Task: estimate the r²SCAN result for Mg2B24C in P-4n2 (temp. 600 K).
Answer: median free path (heat carriers) 9.9 nm, median speed (heat carriers) 5.8 km/s and median lifetime (heat carriers) 1.9 ps

Task: estimate the r²SCAN+U result for Cr2TiO4 in I4_1/amd (temp. 600 K).
Answer: median free path (heat carriers) 5.5 nm, median speed (heat carriers) 3.1 km/s and median lifetime (heat carriers) 1.8 ps

Q: What does r²SCAN+rVV10 give for Ba6PdSe5 in C2/m (temp. 300 K)?
A: The median free path (heat carriers) is 33 nm, the median speed (heat carriers) is 1.6 km/s and the median lifetime (heat carriers) is 19 ps.

Q: What does r²SCAN give for calcium thioaluminate in Cccm (temp. 300 K)?
A: The median free path (heat carriers) is 8.9 nm, the median speed (heat carriers) is 3.0 km/s and the median lifetime (heat carriers) is 3.4 ps.

Task: estimate the r²SCAN result for SrCaF4 in R-3m (temp. 300 K).
Answer: median free path (heat carriers) 16 nm, median speed (heat carriers) 3.0 km/s and median lifetime (heat carriers) 4.7 ps

Task: estimate the r²SCAN+U result for Mg2Mo3O8 in P6_3mc (temp. 600 K).
Answer: median free path (heat carriers) 31 nm, median speed (heat carriers) 4.1 km/s and median lifetime (heat carriers) 7.9 ps

Q: What does r²SCAN+rVV10 give for SrCa4Te5 in I4/mmm (temp. 600 K)?
A: The median free path (heat carriers) is 23 nm, the median speed (heat carriers) is 1.9 km/s and the median lifetime (heat carriers) is 12 ps.

Q: What does r²SCAN give for Ba2GaNbO6 in Fm-3m (temp. 300 K)?
A: The median free path (heat carriers) is 26 nm, the median speed (heat carriers) is 3.3 km/s and the median lifetime (heat carriers) is 7.7 ps.

Task: estimate the r²SCAN+rVV10 result for Mg4Te3Se in R3m (temp. 300 K).
Answer: median free path (heat carriers) 83 nm, median speed (heat carriers) 2.0 km/s and median lifetime (heat carriers) 40 ps

Task: estimate the r²SCAN+rVV10 result for BaCu2Te2 in Pnma (temp. 300 K).
Answer: median free path (heat carriers) 2.5 nm, median speed (heat carriers) 1.3 km/s and median lifetime (heat carriers) 2.0 ps

Task: estimate the r²SCAN+rVV10 result for ZrSnSeS3 in Pmn2_1 (temp. 300 K).
Answer: median free path (heat carriers) 36 nm, median speed (heat carriers) 2.7 km/s and median lifetime (heat carriers) 12 ps

Task: estimate the r²SCAN+rVV10 result for MgZnSe2 in R3m (temp. 300 K).
Answer: median free path (heat carriers) 72 nm, median speed (heat carriers) 2.2 km/s and median lifetime (heat carriers) 35 ps

Task: estimate the r²SCAN result for Pt3CrO8 in P63mc (at 300 K).
Answer: median free path (heat carriers) 170 nm, median speed (heat carriers) 2.8 km/s and median lifetime (heat carriers) 56 ps

Task: estimate the r²SCAN result for CuMgRhO4 in Imma (at 600 K).
Answer: median free path (heat carriers) 52 nm, median speed (heat carriers) 3.6 km/s and median lifetime (heat carriers) 13 ps

Task: estimate the r²SCAN+U result for GaMoO4 in I4_1md (temp. 300 K).
Answer: median free path (heat carriers) 40 nm, median speed (heat carriers) 3.7 km/s and median lifetime (heat carriers) 9.3 ps

Task: estimate the r²SCAN result for BaGeTeO6 in P312 (temp. 300 K).
Answer: median free path (heat carriers) 27 nm, median speed (heat carriers) 2.8 km/s and median lifetime (heat carriers) 11 ps

Task: estimate the r²SCAN+rVV10 result for Bi6TeO12 in R-3 (temp. 300 K).
Answer: median free path (heat carriers) 23 nm, median speed (heat carriers) 2.0 km/s and median lifetime (heat carriers) 9.9 ps

Q: What does r²SCAN give for YGaTeO6 in P-31c (at 600 K)?
A: The median free path (heat carriers) is 24 nm, the median speed (heat carriers) is 3.4 km/s and the median lifetime (heat carriers) is 5.8 ps.

Q: What does r²SCAN+rVV10 give for CuIn4AlSe8 in P-42m (at 300 K)?
A: The median free path (heat carriers) is 59 nm, the median speed (heat carriers) is 1.7 km/s and the median lifetime (heat carriers) is 34 ps.

Q: What does r²SCAN give for CsTe2O6 in R-3m (temp. 600 K)?
A: The median free path (heat carriers) is 3.8 nm, the median speed (heat carriers) is 2.5 km/s and the median lifetime (heat carriers) is 1.6 ps.

Q: What does r²SCAN give for La4O4Se3 in Amm2 (temp. 600 K)?
A: The median free path (heat carriers) is 11 nm, the median speed (heat carriers) is 2.3 km/s and the median lifetime (heat carriers) is 5.0 ps.

Task: estimate the r²SCAN+rVV10 result for SrIn2Se2S2 in Cccm (at 600 K).
Answer: median free path (heat carriers) 16 nm, median speed (heat carriers) 1.9 km/s and median lifetime (heat carriers) 8.9 ps

Q: What does r²SCAN give for Cu3ZnCr8Se16 in R3m (temp. 600 K)?
A: The median free path (heat carriers) is 44 nm, the median speed (heat carriers) is 2.3 km/s and the median lifetime (heat carriers) is 15 ps.

Q: What does r²SCAN+rVV10 give for hexagonal cadmium(II) telluride (temp. 300 K)?
A: The median free path (heat carriers) is 84 nm, the median speed (heat carriers) is 1.4 km/s and the median lifetime (heat carriers) is 46 ps.

Task: estimate the r²SCAN result for V2Co2GaSb in I-42d (at 600 K).
Answer: median free path (heat carriers) 36 nm, median speed (heat carriers) 3.1 km/s and median lifetime (heat carriers) 11 ps

Task: estimate the r²SCAN result for Ca2Mg(BO3)2 in C2/m (temp. 300 K).
Answer: median free path (heat carriers) 6.3 nm, median speed (heat carriers) 4.0 km/s and median lifetime (heat carriers) 1.4 ps

Task: estimate the r²SCAN result for CuAlCr4S8 in F-43m (temp. 300 K).
Answer: median free path (heat carriers) 230 nm, median speed (heat carriers) 3.3 km/s and median lifetime (heat carriers) 53 ps

Task: estimate the r²SCAN result for Ir5Sn7 in I4mm (temp. 600 K).
Answer: median free path (heat carriers) 14 nm, median speed (heat carriers) 2.2 km/s and median lifetime (heat carriers) 6.3 ps

Task: estimate the r²SCAN+U result for MnSnGeO6 in P4_2nm (temp. 300 K).
Answer: median free path (heat carriers) 89 nm, median speed (heat carriers) 4.1 km/s and median lifetime (heat carriers) 18 ps

Q: What does r²SCAN+rVV10 give for BaAsS3 in P2_1/c (temp. 300 K)?
A: The median free path (heat carriers) is 37 nm, the median speed (heat carriers) is 1.9 km/s and the median lifetime (heat carriers) is 17 ps.

Q: What does r²SCAN give for MgSc2S4 in Fd-3m (at 600 K)?
A: The median free path (heat carriers) is 56 nm, the median speed (heat carriers) is 3.2 km/s and the median lifetime (heat carriers) is 12 ps.

Q: What does r²SCAN+rVV10 give for CoFeS2 in Aem2 (temp. 600 K)?
A: The median free path (heat carriers) is 21 nm, the median speed (heat carriers) is 2.3 km/s and the median lifetime (heat carriers) is 8.6 ps.